Relaxed structures from a DFT study of an O dangling bond (backed by three Hf) near the interface of amorphous HfO2 on monolayer WS2

They can include metastable forms and reference structures, such as a clean host or a free molecule. Learned potentials proposed many of the starting structures, and made any amorphous part.

A reaction's end (H8Hf46O96S32W16), relaxed in r2SCAN+rVV10:
198
Lattice="12.6808 0 0 0 10.9819 0 0 0 19.6542" pbc="T T T"
S 1.364 1.399 1.529
S 4.512 1.404 1.533
S 7.681 1.399 1.5
S 10.88 1.404 1.526
S 6.095 4.14 1.515
S 9.292 4.126 1.509
S 12.469 4.131 1.517
S 1.371 6.884 1.512
S 4.505 6.903 1.546
S 7.683 6.886 1.492
S 10.877 6.872 1.478
S 2.955 9.648 1.522
S 6.1 9.646 1.535
S 12.477 9.643 1.483
S 9.288 9.656 1.505
S 2.938 4.139 1.553
W 9.278 5.973 3.046
W 10.889 8.711 3.032
W 2.937 0.485 3.103
W 6.106 0.489 3.09
W 9.273 0.493 3.066
W 12.459 0.471 3.08
W 1.356 3.221 3.11
W 4.528 3.228 3.103
W 7.693 3.231 3.064
W 10.876 3.235 3.087
W 2.941 5.974 3.104
W 6.111 5.976 3.076
W 12.46 5.971 3.067
W 1.365 8.716 3.067
W 4.527 8.727 3.101
W 7.692 8.715 3.06
S 7.694 1.408 4.641
S 10.849 1.389 4.639
S 6.126 4.153 4.643
S 9.276 4.156 4.63
S 1.352 6.893 4.649
S 7.706 6.892 4.622
S 10.855 6.887 4.598
S 9.297 9.609 4.58
S 12.457 9.608 4.611
S 1.334 1.38 4.657
S 4.526 1.398 4.668
S 2.95 4.145 4.677
S 12.45 4.161 4.653
S 4.539 6.89 4.658
S 2.933 9.628 4.658
S 6.128 9.634 4.657
H 9.001 10.1 6.703
H 11.218 7.431 7.019
O 2.472 2.035 7.24
H 8.998 3.407 7.175
O 12.039 2.572 7.346
O 11.871 10.653 7.282
H 6.273 5.425 7.436
O 12.105 7.508 7.391
O 9.122 10.784 7.371
Hf 10.7 1.193 7.568
O 1.571 4.76 7.625
O 6.687 6.297 7.56
O 3.62 6.618 7.636
O 5.307 3.871 7.795
O 4.288 9.785 7.834
O 8.922 2.808 7.938
O 1.886 9.771 7.982
Hf 3.079 0.516 8.336
O 5.149 1.087 8.275
Hf 3.575 4.725 8.28
Hf 1.021 2.849 8.355
O 10.992 4.977 8.364
Hf 12.631 9.282 8.428
O 7.543 8.964 8.494
Hf 0.084 5.815 8.585
Hf 6.567 2.587 8.673
Hf 3.236 8.211 8.654
Hf 5.957 10.199 8.865
O 1.278 7.504 9.079
O 7.477 0.672 9.267
O 1.017 1.108 9.313
Hf 7.179 7.028 9.276
O 9.092 6.425 9.441
O 10.68 8.839 9.43
Hf 9.075 10.05 9.426
O 10.447 0.713 9.464
O 2.963 3.192 9.592
O 7.448 4.406 9.574
Hf 9.582 4.393 9.631
O 5.275 8.075 9.592
O 0.579 4.253 9.925
O 3.679 5.553 10.164
O 3.146 0.177 10.339
O 0.424 9.694 10.381
O 5.924 2.538 10.538
O 12.164 6.539 10.464
O 11.102 3.185 10.598
O 3.038 8.283 10.788
O 5.768 10.564 10.799
O 8.417 8.531 10.869
O 8.536 2.652 11.028
Hf 10.189 7.346 10.962
O 6.482 6.222 11.116
Hf 1.145 0.519 11.209
Hf 0.861 7.924 11.199
Hf 10.288 1.565 11.344
Hf 4.597 6.958 11.325
O 8.854 10.923 11.336
Hf 7.08 1.064 11.446
Hf 2.912 3.995 11.45
O 10.231 5.331 11.402
Hf 6.823 4.161 11.573
Hf 12.176 4.669 11.655
Hf 4.016 10.178 11.876
O 1.495 5.442 11.98
O 1.769 2.303 12.107
O 12.023 0.757 12.225
O 11.617 8.258 12.152
O 4.858 4.267 12.288
O 5.224 8.596 12.505
O 2.054 10.24 12.512
Hf 8.241 9.293 12.783
O 9.262 7.39 13.011
O 4.521 0.623 13.071
O 6.836 2.438 13.058
O 8.177 4.68 13.053
O 1.493 7.886 13.059
O 3.742 6.556 13.169
O 7.118 10.877 13.204
O 9.788 1.696 13.324
O 12.288 3.577 13.388
O 9.936 9.828 13.547
O 2.769 4.027 13.695
O 12.177 6.15 13.667
Hf 1.778 6.073 14.011
Hf 11.044 7.938 14.085
Hf 11.163 0.36 14.167
Hf 1.316 2.596 14.161
O 6.01 5.957 14.214
Hf 8.521 3.022 14.304
Hf 8.044 6.287 14.414
Hf 5.02 7.756 14.358
O 7.178 8.319 14.419
Hf 1.596 9.453 14.406
Hf 5.883 0.892 14.471
Hf 4.627 4.472 14.46
O 12.237 9.584 14.582
O 1.704 0.546 14.69
O 3.551 9.104 14.86
O 4.777 2.511 15.153
Hf 11.553 4.781 15.19
O 9.984 6.17 15.155
O 0.93 4.565 15.343
O 12.431 1.765 15.373
O 1.369 7.534 15.403
O 10.172 3.274 15.486
O 7.801 4.532 15.534
O 3.426 5.82 15.5
O 7.511 1.794 15.559
O 5.702 10.3 15.692
O 10.168 0.543 15.84
O 9.902 8.716 15.905
O 2.259 2.601 16.13
O 11.975 6.566 16.416
O 5.239 7.799 16.388
O 7.843 6.931 16.498
O 5.281 4.507 16.625
Hf 7.08 8.895 16.613
Hf 1.274 0.727 16.74
O 1.636 9.677 16.668
Hf 3.892 9.516 16.872
Hf 11.21 2.098 17.063
Hf 4.227 2.471 17.119
Hf 10.157 7.114 17.129
O 11.817 4.1 17.182
O 8.067 10.531 17.196
O 3.336 0.538 17.321
Hf 1.22 3.993 17.313
Hf 0.818 7.736 17.267
O 12.06 0.13 17.435
Hf 7.191 5.075 17.352
Hf 10.246 10.185 17.385
Hf 7.737 1.563 17.528
Hf 3.799 5.996 17.468
O 3.061 7.92 17.829
O 5.792 1.579 17.944
O 1.616 5.932 17.872
O 0.538 2.224 18.036
O 11.589 8.465 17.959
O 3.242 4.007 18.076
O 9.736 1.285 18.223
O 7.82 3.445 18.172
O 5.648 9.434 18.169
O 9.162 5.664 18.255
O 8.934 8.506 18.278
O 5.666 6.105 18.539
H 5.843 10.3 18.558
H 9.538 4.872 18.658
H 5.827 6.923 19.025
H 8.808 8.324 19.214

A reaction's end (H8Hf46O96S32W16), relaxed in r2SCAN+rVV10:
198
Lattice="12.6808 0 0 0 10.9819 0 0 0 19.6542" pbc="T T T"
S 1.379 1.494 1.533
S 4.531 1.499 1.538
S 7.699 1.495 1.511
S 10.893 1.5 1.53
S 6.117 4.233 1.525
S 9.306 4.218 1.516
S 12.483 4.225 1.522
S 1.387 6.98 1.514
S 4.526 7 1.549
S 7.699 6.979 1.499
S 10.892 6.965 1.483
S 2.971 9.744 1.524
S 6.118 9.745 1.539
S 12.492 9.74 1.488
S 9.304 9.752 1.505
S 2.958 4.236 1.554
W 10.905 8.806 3.035
W 2.954 0.582 3.106
W 6.124 0.585 3.097
W 9.292 0.588 3.073
W 12.471 0.568 3.085
W 1.375 3.317 3.111
W 4.546 3.324 3.107
W 7.712 3.326 3.077
W 10.888 3.328 3.094
W 2.96 6.07 3.106
W 6.127 6.071 3.083
W 9.294 6.064 3.053
W 12.477 6.067 3.069
W 1.381 8.813 3.07
W 4.545 8.823 3.103
W 7.71 8.81 3.063
S 9.294 4.252 4.644
S 1.37 6.989 4.649
S 7.723 6.987 4.629
S 10.87 6.982 4.6
S 9.316 9.704 4.583
S 12.473 9.705 4.618
S 1.349 1.477 4.657
S 4.543 1.493 4.673
S 7.712 1.502 4.651
S 10.865 1.486 4.652
S 2.968 4.241 4.678
S 6.141 4.248 4.652
S 12.467 4.255 4.655
S 4.555 6.987 4.663
S 2.95 9.725 4.66
S 6.145 9.729 4.66
H 9.127 10.14 6.708
H 11.297 7.452 6.962
O 2.505 2.028 7.243
O 11.778 10.774 7.326
O 11.954 2.687 7.449
H 6.311 5.379 7.437
O 12.159 7.553 7.385
O 9.071 10.82 7.39
O 1.615 4.758 7.619
O 6.687 6.267 7.571
Hf 10.512 1.344 7.676
H 11.275 4.112 7.723
O 3.644 6.578 7.669
O 5.363 3.825 7.823
O 4.305 9.768 7.82
O 1.887 9.767 7.973
O 8.955 2.765 8.177
O 10.992 4.963 8.173
Hf 3.127 0.503 8.328
O 5.205 1.055 8.267
Hf 3.639 4.679 8.302
Hf 1.05 2.831 8.364
Hf 12.589 9.393 8.377
O 7.564 8.915 8.498
Hf 0.201 5.869 8.562
Hf 3.258 8.203 8.638
Hf 6.69 2.557 8.674
Hf 5.984 10.162 8.857
O 1.325 7.473 9.095
O 7.494 0.61 9.311
O 1.003 1.092 9.297
Hf 7.206 6.977 9.285
O 9.133 6.353 9.381
O 10.686 8.796 9.407
Hf 9.087 10.005 9.442
O 10.458 0.647 9.523
O 2.92 3.179 9.604
Hf 9.483 4.277 9.582
O 7.417 4.423 9.619
O 5.293 8.047 9.576
O 0.503 4.257 9.835
O 3.751 5.481 10.195
O 3.143 0.175 10.333
O 12.164 6.511 10.425
O 0.402 9.7 10.352
O 5.966 2.502 10.531
O 11.082 3.137 10.539
O 3.049 8.279 10.762
O 5.755 10.524 10.794
Hf 10.191 7.279 10.939
O 8.429 8.471 10.863
O 8.536 2.651 11.064
Hf 1.137 0.504 11.195
O 6.488 6.205 11.153
Hf 0.836 7.939 11.171
Hf 4.609 6.963 11.305
Hf 10.281 1.539 11.364
O 10.228 5.278 11.378
O 8.852 10.876 11.361
Hf 7.072 1.013 11.454
Hf 2.961 3.951 11.492
Hf 6.819 4.121 11.614
Hf 12.156 4.623 11.617
Hf 4.007 10.161 11.873
O 1.494 5.344 11.957
O 1.772 2.273 12.1
O 11.605 8.216 12.132
O 12.025 0.739 12.237
O 4.88 4.164 12.344
O 5.205 8.575 12.517
O 2.032 10.197 12.485
Hf 8.242 9.24 12.782
O 9.256 7.339 13.011
O 1.492 7.836 13.021
O 4.513 0.602 13.072
O 6.844 2.379 13.08
O 8.184 4.635 13.077
O 3.739 6.498 13.13
O 7.099 10.812 13.207
O 9.778 1.644 13.343
O 12.269 3.535 13.36
O 12.173 6.108 13.648
O 9.932 9.776 13.554
O 2.771 3.978 13.71
Hf 1.772 6.027 13.983
Hf 1.298 2.555 14.15
Hf 11.036 7.888 14.078
Hf 11.158 0.311 14.172
O 6.004 5.904 14.22
Hf 8.515 2.974 14.325
Hf 8.036 6.246 14.424
Hf 5.001 7.694 14.352
O 7.165 8.27 14.418
Hf 1.591 9.405 14.385
Hf 5.884 0.848 14.476
Hf 4.629 4.416 14.488
O 12.235 9.532 14.569
O 1.688 0.501 14.673
O 3.546 9.066 14.846
O 4.777 2.457 15.175
Hf 11.547 4.74 15.174
O 9.977 6.125 15.155
O 0.922 4.521 15.324
O 12.42 1.726 15.367
O 1.369 7.489 15.374
O 10.169 3.232 15.491
O 3.43 5.801 15.482
O 7.504 1.746 15.581
O 7.789 4.489 15.551
O 5.693 10.265 15.707
O 10.162 0.497 15.844
O 9.9 8.672 15.908
O 2.247 2.554 16.12
O 11.974 6.532 16.387
O 5.226 7.757 16.378
O 7.836 6.895 16.508
O 5.27 4.469 16.633
Hf 7.066 8.854 16.61
O 1.631 9.633 16.646
Hf 1.263 0.683 16.727
Hf 3.884 9.473 16.862
Hf 11.203 2.059 17.062
Hf 4.214 2.416 17.134
Hf 10.162 7.072 17.128
O 11.812 4.066 17.172
Hf 0.818 7.695 17.244
O 8.06 10.481 17.21
O 3.322 0.492 17.323
Hf 1.21 3.949 17.3
O 12.057 0.086 17.428
Hf 7.184 5.037 17.366
Hf 10.243 10.141 17.391
Hf 7.726 1.516 17.55
Hf 3.789 5.955 17.461
O 3.05 7.879 17.818
O 1.61 5.89 17.852
O 5.78 1.536 17.965
O 0.526 2.182 18.026
O 11.604 8.418 17.951
O 3.227 3.962 18.07
O 9.733 1.242 18.226
O 7.811 3.402 18.18
O 5.637 9.366 18.173
O 9.159 5.624 18.253
O 8.963 8.466 18.297
O 5.648 6.072 18.541
H 5.836 10.219 18.587
H 9.535 4.836 18.662
H 5.803 6.891 19.028
H 8.842 8.264 19.23

A reaction's end (H8Hf46O96S32W16), relaxed in HSE06+D3(BJ):
198
Lattice="12.6808 0 0 0 10.9819 0 0 0 19.6542" pbc="T T T"
S 1.31 1.389 1.537
S 4.465 1.393 1.54
S 7.636 1.39 1.522
S 10.827 1.396 1.547
S 6.051 4.131 1.528
S 9.242 4.122 1.529
S 12.414 4.123 1.53
S 1.317 6.875 1.521
S 7.637 6.879 1.514
S 10.825 6.867 1.503
S 2.903 9.638 1.528
S 6.052 9.635 1.545
S 9.233 9.645 1.533
S 12.42 9.636 1.501
S 2.887 4.128 1.554
S 4.46 6.893 1.552
W 10.837 8.704 3.043
W 2.887 0.477 3.095
W 6.056 0.479 3.088
W 9.223 0.484 3.076
W 12.41 0.464 3.082
W 1.306 3.213 3.102
W 4.477 3.219 3.094
W 7.644 3.222 3.07
W 10.826 3.228 3.091
W 2.891 5.964 3.092
W 6.06 5.967 3.076
W 9.228 5.966 3.057
W 12.41 5.963 3.068
W 1.313 8.708 3.063
W 4.476 8.717 3.094
W 7.639 8.705 3.068
S 1.292 1.375 4.64
S 4.474 1.389 4.646
S 7.639 1.399 4.631
S 10.806 1.383 4.629
S 2.899 4.136 4.65
S 6.069 4.142 4.628
S 9.226 4.147 4.624
S 12.406 4.152 4.638
S 1.306 6.884 4.628
S 4.483 6.88 4.637
S 7.651 6.881 4.617
S 10.809 6.879 4.594
S 2.882 9.62 4.636
S 6.069 9.626 4.642
S 9.243 9.601 4.579
S 12.412 9.602 4.601
H 9.029 10.113 6.695
H 11.258 7.436 6.969
O 2.472 2.037 7.24
H 9.003 3.41 7.16
O 11.872 10.66 7.277
O 12.042 2.575 7.351
O 12.126 7.52 7.372
O 9.131 10.787 7.369
H 6.286 5.434 7.462
Hf 10.707 1.199 7.566
O 1.582 4.77 7.634
O 6.714 6.296 7.572
O 3.619 6.624 7.663
O 5.313 3.889 7.819
O 4.289 9.801 7.841
O 8.934 2.818 7.922
O 1.888 9.783 7.974
Hf 3.076 0.525 8.335
O 5.154 1.098 8.276
Hf 3.581 4.736 8.307
Hf 1.028 2.862 8.351
O 10.989 5.011 8.354
Hf 12.634 9.292 8.42
O 7.545 8.983 8.505
Hf 0.087 5.827 8.584
Hf 3.232 8.231 8.649
Hf 6.57 2.598 8.682
Hf 5.959 10.22 8.864
O 1.272 7.527 9.077
O 7.48 0.679 9.27
O 1.039 1.124 9.317
Hf 7.187 7.053 9.278
O 10.688 8.841 9.424
Hf 9.085 10.057 9.425
O 10.448 0.719 9.461
O 9.088 6.43 9.455
O 2.949 3.213 9.605
O 7.474 4.381 9.586
Hf 9.599 4.407 9.624
O 5.281 8.086 9.588
O 0.543 4.26 9.9
O 3.704 5.539 10.195
O 3.154 0.179 10.34
O 0.428 9.713 10.372
O 5.939 2.541 10.548
O 12.188 6.548 10.47
O 11.091 3.194 10.606
O 3.045 8.287 10.77
O 5.776 10.567 10.797
O 8.44 8.538 10.874
Hf 10.206 7.35 10.957
O 8.539 2.642 11.052
O 6.478 6.217 11.098
Hf 1.162 0.528 11.208
Hf 0.868 7.951 11.195
Hf 10.293 1.568 11.345
Hf 4.606 6.979 11.313
O 8.863 10.925 11.334
Hf 7.09 1.065 11.45
O 10.252 5.344 11.393
Hf 2.957 3.985 11.482
Hf 6.844 4.157 11.582
Hf 12.191 4.672 11.651
Hf 4.03 10.195 11.88
O 1.513 5.4 11.987
O 1.797 2.298 12.119
O 11.631 8.262 12.144
O 12.036 0.77 12.217
O 4.892 4.237 12.319
O 5.21 8.599 12.51
O 2.065 10.236 12.503
Hf 8.267 9.299 12.785
O 9.279 7.4 13.014
O 1.52 7.876 13.046
O 4.549 0.637 13.064
O 6.863 2.431 13.069
O 8.191 4.684 13.064
O 3.767 6.536 13.158
O 7.13 10.871 13.198
O 9.81 1.699 13.325
O 12.312 3.586 13.386
O 9.957 9.833 13.547
O 2.795 4.023 13.707
O 12.198 6.157 13.677
Hf 1.794 6.069 14.003
Hf 11.06 7.949 14.075
Hf 11.187 0.366 14.157
Hf 1.332 2.599 14.162
O 6.033 5.962 14.222
Hf 8.546 3.027 14.308
Hf 8.066 6.294 14.426
Hf 5.028 7.746 14.353
O 7.19 8.32 14.413
Hf 1.614 9.447 14.4
Hf 5.908 0.903 14.465
Hf 4.65 4.477 14.468
O 12.261 9.591 14.553
O 1.713 0.539 14.688
O 3.567 9.1 14.857
O 4.803 2.512 15.164
Hf 11.579 4.788 15.194
O 10.013 6.189 15.159
O 0.953 4.559 15.341
O 12.452 1.764 15.366
O 1.363 7.534 15.39
O 10.198 3.283 15.476
O 7.83 4.545 15.541
O 3.449 5.837 15.493
O 7.535 1.799 15.561
O 5.717 10.309 15.686
O 10.198 0.544 15.833
O 9.97 8.713 15.903
O 2.276 2.591 16.127
O 5.248 7.813 16.383
O 12.002 6.527 16.459
O 7.86 6.953 16.507
O 5.299 4.52 16.622
Hf 7.071 8.911 16.603
Hf 1.296 0.722 16.733
O 1.659 9.671 16.659
Hf 3.9 9.508 16.866
Hf 11.237 2.09 17.055
Hf 4.245 2.456 17.122
Hf 10.196 7.12 17.139
O 11.845 4.077 17.176
O 8.09 10.522 17.189
O 3.351 0.534 17.321
Hf 1.24 3.982 17.31
Hf 0.847 7.721 17.264
O 12.083 0.132 17.432
Hf 7.214 5.081 17.355
Hf 10.277 10.186 17.372
Hf 7.759 1.56 17.527
Hf 3.815 5.985 17.466
O 3.072 7.912 17.823
O 5.814 1.573 17.944
O 1.652 5.917 17.871
O 0.566 2.213 18.029
O 11.642 8.46 17.955
O 3.263 3.995 18.066
O 9.754 1.282 18.209
O 7.83 3.443 18.162
O 5.654 9.458 18.161
O 9.181 5.665 18.251
O 9.016 8.524 18.295
O 5.676 6.09 18.545
H 5.835 10.335 18.521
H 9.552 4.877 18.654
H 5.836 6.87 19.081
H 8.92 8.395 19.239

A reaction's end (H8Hf46O96S32W16), relaxed in HSE06+D3(BJ):
198
Lattice="12.6808 0 0 0 10.9819 0 0 0 19.6542" pbc="T T T"
S 1.336 1.52 1.538
S 4.494 1.525 1.543
S 7.663 1.522 1.529
S 10.85 1.528 1.547
S 9.265 4.247 1.535
S 6.082 4.258 1.538
S 12.438 4.252 1.533
S 1.344 7.005 1.52
S 7.662 7.006 1.516
S 10.849 6.993 1.504
S 2.93 9.77 1.528
S 6.08 9.771 1.546
S 9.26 9.778 1.527
S 12.446 9.768 1.5
S 2.918 4.261 1.555
S 4.491 7.024 1.552
W 10.863 8.835 3.04
W 2.913 0.608 3.095
W 6.084 0.61 3.093
W 9.252 0.614 3.078
W 12.432 0.596 3.083
W 1.334 3.344 3.1
W 4.505 3.349 3.098
W 7.673 3.352 3.081
W 10.848 3.356 3.096
W 2.919 6.096 3.092
W 6.087 6.097 3.081
W 9.253 6.091 3.06
W 12.437 6.093 3.067
W 1.339 8.84 3.062
W 4.503 8.849 3.093
W 7.668 8.836 3.066
S 1.315 1.506 4.636
S 4.5 1.52 4.649
S 7.668 1.527 4.639
S 10.831 1.512 4.639
S 6.095 4.273 4.636
S 9.254 4.278 4.635
S 12.432 4.281 4.637
S 1.334 7.016 4.626
S 4.509 7.014 4.639
S 7.678 7.013 4.62
S 10.835 7.01 4.592
S 9.273 9.73 4.577
S 12.437 9.733 4.602
S 2.909 9.752 4.635
S 6.098 9.755 4.641
S 2.926 4.267 4.65
H 9.141 10.155 6.702
H 11.335 7.445 6.913
O 2.497 2.017 7.243
O 11.779 10.773 7.331
O 12.173 7.55 7.372
O 9.081 10.82 7.393
O 11.954 2.688 7.455
H 6.324 5.38 7.456
O 1.622 4.76 7.631
O 6.712 6.26 7.579
Hf 10.521 1.343 7.683
H 11.277 4.114 7.729
O 3.638 6.577 7.687
O 5.369 3.833 7.842
O 4.301 9.774 7.831
O 1.886 9.768 7.97
O 8.964 2.764 8.181
O 10.996 4.963 8.171
Hf 3.12 0.502 8.33
O 5.207 1.055 8.269
Hf 3.645 4.684 8.321
Hf 1.055 2.836 8.361
Hf 12.589 9.389 8.375
O 7.562 8.926 8.509
Hf 0.203 5.871 8.565
Hf 3.252 8.209 8.636
Hf 6.693 2.56 8.682
Hf 5.982 10.172 8.86
O 1.315 7.485 9.095
O 7.494 0.607 9.316
O 1.024 1.103 9.306
Hf 7.212 6.989 9.286
O 9.129 6.345 9.392
O 10.689 8.791 9.402
Hf 9.093 10.005 9.442
O 10.457 0.644 9.526
O 2.911 3.192 9.609
Hf 9.492 4.273 9.586
O 7.433 4.401 9.633
O 5.295 8.044 9.574
O 0.484 4.258 9.826
O 3.76 5.468 10.215
O 3.147 0.168 10.336
O 0.404 9.707 10.348
O 12.18 6.511 10.43
O 5.979 2.498 10.541
O 11.077 3.136 10.555
O 3.054 8.274 10.751
O 5.759 10.519 10.795
Hf 10.202 7.275 10.933
O 8.447 8.469 10.866
O 8.54 2.639 11.079
O 6.484 6.197 11.137
Hf 1.149 0.503 11.198
Hf 0.84 7.951 11.172
Hf 4.613 6.967 11.298
Hf 10.284 1.534 11.368
O 10.243 5.282 11.375
O 8.857 10.871 11.361
Hf 7.078 1.008 11.457
Hf 2.978 3.941 11.509
Hf 6.829 4.113 11.623
Hf 12.166 4.621 11.617
Hf 4.017 10.165 11.876
O 1.501 5.317 11.964
O 1.791 2.264 12.11
O 11.613 8.209 12.126
O 12.032 0.742 12.234
O 4.897 4.146 12.359
O 5.191 8.567 12.519
O 2.041 10.188 12.48
Hf 8.26 9.24 12.783
O 9.265 7.343 13.015
O 1.509 7.825 13.014
O 4.536 0.603 13.066
O 6.863 2.37 13.086
O 8.188 4.633 13.089
O 3.755 6.479 13.127
O 7.108 10.804 13.203
O 9.792 1.643 13.344
O 12.287 3.539 13.362
O 9.944 9.774 13.556
O 2.784 3.974 13.714
O 12.187 6.11 13.664
Hf 1.778 6.02 13.98
Hf 11.044 7.894 14.07
Hf 11.173 0.31 14.167
Hf 1.308 2.554 14.151
O 6.019 5.903 14.226
Hf 8.534 2.975 14.329
Hf 5.003 7.681 14.347
Hf 8.052 6.248 14.437
O 7.171 8.266 14.414
Hf 1.601 9.396 14.382
Hf 5.901 0.854 14.469
Hf 4.64 4.42 14.49
O 12.25 9.535 14.542
O 1.692 0.491 14.672
O 3.556 9.057 14.844
O 4.794 2.457 15.18
Hf 11.565 4.743 15.184
O 10 6.143 15.161
O 0.937 4.509 15.324
O 12.434 1.719 15.362
O 1.357 7.486 15.366
O 10.188 3.236 15.482
O 3.442 5.805 15.479
O 7.521 1.744 15.58
O 7.815 4.499 15.558
O 5.7 10.269 15.701
O 10.184 0.492 15.841
O 9.963 8.666 15.913
O 2.259 2.541 16.117
O 11.997 6.483 16.44
O 5.228 7.764 16.372
O 7.846 6.913 16.52
O 5.283 4.477 16.629
Hf 7.048 8.864 16.598
O 1.649 9.623 16.639
Hf 1.281 0.674 16.721
Hf 3.885 9.46 16.858
Hf 11.224 2.044 17.057
Hf 4.229 2.398 17.133
Hf 10.197 7.075 17.142
O 11.833 4.034 17.17
Hf 0.842 7.675 17.247
O 8.075 10.461 17.211
O 3.332 0.484 17.322
Hf 1.225 3.933 17.299
O 12.075 0.084 17.427
Hf 7.202 5.038 17.37
Hf 10.269 10.137 17.386
Hf 7.743 1.506 17.547
Hf 3.799 5.938 17.461
O 3.055 7.866 17.813
O 1.641 5.868 17.857
O 11.657 8.409 17.95
O 5.798 1.528 17.961
O 0.551 2.166 18.021
O 3.243 3.943 18.061
O 9.745 1.232 18.215
O 7.816 3.394 18.169
O 9.173 5.62 18.25
O 5.635 9.376 18.166
O 9.051 8.477 18.329
O 5.652 6.054 18.548
H 5.826 10.231 18.568
H 9.544 4.836 18.659
H 5.804 6.845 19.071
H 8.965 8.309 19.267
